First-principles data

Compound  Symmetry  Case  Functional  Result
Nb$_{3}$MoRu$_{2}$  Cmmm  -  LDA  DOS near E$_{F}$ (about ±0.2 eV) 0.797 states/eV per atom
ZrAuAl  P6$_{3}$/mmc  ε = +3% along [11$\bar{2}$0], all other strain components zero  LDA  DOS near E$_{F}$ (about ±0.2 eV) 0.882 states/eV per atom
NbMoN  P4/nmm  (001) plane strained biaxially by -1%  r2SCAN+rVV10  DOS near E$_{F}$ (about ±0.2 eV) 0.275 states/eV per atom; strain-induced change in total energy 5.525 meV per atom; half-trace of the in-plane stress tensor (compression negative) -7.139 GPa
BaMgAu2Zn2  P-3m1  -  r2SCAN+D3(BJ)  DOS near E$_{F}$ (about ±0.2 eV) 0.498 states/eV per atom